Computed values

vdW-DF2 run on W2TaN3 in R32 finished: density of states within about 0.4 eV of the Fermi energy = 0.530 states/eV per atom, E_mix (ref. WN and TaN, both P-6m2) = -6.987 meV/atom
HISS run on InNb3 in P4/mmm finished: density of states within about 0.4 eV of the Fermi energy = 0.437 states/eV per atom
vdW-DF3-opt1 run on Ni6Zr2HfSc3 in C2/m, (001) biaxial strain, ε = +2% finished: density of states within about 0.4 eV of the Fermi energy = 0.888 states/eV per atom
DFT-LDA run on TiMo5 in P2/m finished: density of states within about 0.4 eV of the Fermi energy = 0.540 states/eV per atom
r²SCAN-L run on Al2Ta in P4/mmm finished: density of states within about 0.4 eV of the Fermi energy = 0.598 states/eV per atom
hybrid DFT (HSE06) run on Al9WTi2 in Fmmm finished: density of states within about 0.4 eV of the Fermi energy = 0.227 states/eV per atom
DFT-LDA run on Cd2ZnRh6Ba3 in C2/m finished: density of states within about 0.4 eV of the Fermi energy = 0.836 states/eV per atom
r²SCAN+SOC run on Ta2GeP in Pc finished: density of states within about 0.4 eV of the Fermi energy = 0.522 states/eV per atom